{"formula": "NdCd6", "sg": "P4/mmm", "xc": "DFT-PBEsol", "PBEsol gap of the bands other than f, at the valence in the Hubbard-I limit [eV]": 0.0}